Calculated properties

optB88-vdW gives PdNiSn2 (P21/m) (at p = 6 GPa) a near-Fermi-level density of states (DOS, window half-width ≈ 0.2 eV) of 0.329 states/eV per atom.
r2SCAN gives Zr4AsP3 (Pm-3m) (remark: doubtful) a near-Fermi-level density of states (DOS, window half-width ≈ 0.2 eV) of 0.422 states/eV per atom.
HSE06 gives Hg3Cd2Te5 (R-3m) (remark: doubtful) a near-Fermi-level density of states (DOS, window half-width ≈ 0.2 eV) of 0.390 states/eV per atom.
OFR2 predicts that Pb2CdNSb (P4/mmm) has a near-Fermi-level density of states (DOS, window half-width ≈ 0.2 eV) of 0.277 states/eV per atom.
AM05 predicts that Hf2NbGe2 (P4/mbm) has a near-Fermi-level density of states (DOS, window half-width ≈ 0.2 eV) of 0.461 states/eV per atom.
HSE06 predicts that Pt4NiCu3 (P4/mmm) (+1.5% strain applied along the [100] axis) has a near-Fermi-level density of states (DOS, window half-width ≈ 0.2 eV) of 0.336 states/eV per atom, a spin polarization near E_F of -8.20 % and a largest local magnetic moment (spin contribution) of 1.332 μ_B.
MVS predicts that Ge3Sn2C3 (P-6m2) has a near-Fermi-level density of states (DOS, window half-width ≈ 0.2 eV) of 0.274 states/eV per atom.
TM gives In2Sb2S3Te3 (P2/m) (+3.6% shear, axes [100] and [010]) a near-Fermi-level density of states (DOS, window half-width ≈ 0.2 eV) of 0.224 states/eV per atom.
LAK predicts that Sc2ZrPd (P4/mmm) (-0.5% (001) biaxial strain) (remark: doubtful: the average over energy may be far from the value at the Fermi level itself, and can even change the other way) has a near-Fermi-level density of states (DOS, window half-width ≈ 0.2 eV) of 1.047 states/eV per atom.
LDA gives NiAs-type scandium monotelluride a near-Fermi-level density of states (DOS, window half-width ≈ 0.2 eV) of 0.791 states/eV per atom.
OFR2 gives AgCu (P4/mmm) a near-Fermi-level density of states (DOS, window half-width ≈ 0.2 eV) of 0.287 states/eV per atom and a mean Fermi velocity ⟨v_F⟩ of 9.989 10⁵ m/s.
PBEsol predicts that Nb5CN4 (R-3m) (at 6 GPa) (remark: doubtful) has a near-Fermi-level density of states (DOS, window half-width ≈ 0.2 eV) of 0.473 states/eV per atom.
PBEsol gives U2Ir2Sn (P4/mbm) a near-Fermi-level density of states (DOS, window half-width ≈ 0.2 eV) of 2.063 states/eV per atom, a spin polarization near E_F of 63.53 % and a largest local magnetic moment (spin contribution) of 0.858 μ_B.
LAK predicts that Pd3Ga (Pm-3m) has a near-Fermi-level density of states (DOS, window half-width ≈ 0.2 eV) of 0.857 states/eV per atom and a mean Fermi velocity ⟨v_F⟩ of 3.359 10⁵ m/s.
rSCAN predicts that MgAuP (P63/mmc) has a near-Fermi-level density of states (DOS, window half-width ≈ 0.2 eV) of 0.152 states/eV per atom.
BEEF-vdW predicts that Sn2ZrS4Te2 (P-3m1) (-1.5% strain applied along the [11-20] axis) has a near-Fermi-level density of states (DOS, window half-width ≈ 0.2 eV) of 0.304 states/eV per atom.
r2SCAN+D4 gives In2AlAs2Sb (P-3m1) a near-Fermi-level density of states (DOS, window half-width ≈ 0.2 eV) of 0.401 states/eV per atom.
optB88-vdW predicts that Ti2VMoC4 (C2/m) has a near-Fermi-level density of states (DOS, window half-width ≈ 0.2 eV) of 0.416 states/eV per atom.
rMS-RPBEl predicts that PdNiPtSi2 (Pmc21) (+1.2% biaxial strain in the (100) plane) has a near-Fermi-level density of states (DOS, window half-width ≈ 0.2 eV) of 0.161 states/eV per atom.
r2SCAN+SOC gives Ta3Cr2Mo4 (P-3m1) a near-Fermi-level density of states (DOS, window half-width ≈ 0.2 eV) of 0.560 states/eV per atom.
r2SCAN predicts that Ta2Ru2Al (P4/mbm) has a near-Fermi-level density of states (DOS, window half-width ≈ 0.2 eV) of 0.667 states/eV per atom.
LDA gives TaW2S2Se4 (P3m1) (at p = 1 GPa) a near-Fermi-level density of states (DOS, window half-width ≈ 0.2 eV) of 0.310 states/eV per atom.
HSE06 gives Mn6NO (R-3) (remark: not the ground state; doubtful) a near-Fermi-level density of states (DOS, window half-width ≈ 0.2 eV) of 0.736 states/eV per atom.
rev-vdW-DF2 gives Ge2TeSe6 (C2/m) a near-Fermi-level density of states (DOS, window half-width ≈ 0.2 eV) of 0.234 states/eV per atom.